Computed values

Q: What does r2SCAN+rVV10 give for RbBaCrS₄ [P2₁/m]?
A: The Cr atomic magnetic moment μ(Cr) is 1.05 Bohr magnetons.

Q: What does r2SCAN give for Ni₄Pd₅Ag [P4/mmm]?
A: The volume is 13.5 Å^3/atom.

Task: estimate the r2SCAN result for Bi₂OSe₂ [Ibam].
Answer: magnitude of the O quadrupole coupling constant 1.55 MHz, O NQR frequency ν_NQR (highest line) 0.463 MHz, electric field gradient Vzz at Se 18.4 ×10²¹ V/m² and (Vxx − Vyy)/Vzz at the Se site 0.57

Q: What does r2SCAN give for K₂RuTe₃O₁₂ [R3̄m]?
A: The conduction-band density-of-states effective mass is 7.8 mₑ, the CB effective density of states at 300 K is 5.4e+20 per cm³, the separation between the lowest conduction band and the next one of the same spin is 0.00 eV, the mh* is 8.0 mₑ, the hole DOS mass mdh is 10 mₑ and the valence-band effective DOS at 300 K is 8.3e+20 per cm³.